Task: estimate the DFT-r2SCAN result for an In atom (bonded to 6 O; 2.83 Å from the defect) at interstitial H (charge -1; as H on metal; nearest metals Zn at 1.6 Å, Zn at 1.9 Å, In at 2.5 Å, Zn at 2.7 Å and In at 2.8 Å) in a-InGaZnO4 obtained at a quenching rate of 3 K ps⁻¹ (remark: such values missed their lab check, which had only other elements; a learned potential made the glass; usually not the lowest form at this charge; includes a lasting rearrangement of the glass).
Answer: C_Q (e²qQ/h) of ¹¹⁵In 257 MHz and η (EFG) 0.68

Task: estimate the rev-vdW-DF2//r2SCAN+rVV10 result for H2S adsorbed on α-quartz SiO2(10-10) with 7.6 vicinal silanols per nm² (non-dissociative adsorption, θ = 0.76 nm⁻²) (remark: the same calculation in r2SCAN+rVV10 missed its lab check).
Answer: adsorption energy E_ads (negative = exothermic) -0.34 eV